Crystal & Case & Method & Ionization potential [eV] \\
\hline
Hf$_3$S$_3$Te$_2$Se & atomically thin sheet & DFT (PBE) & 5.01 \\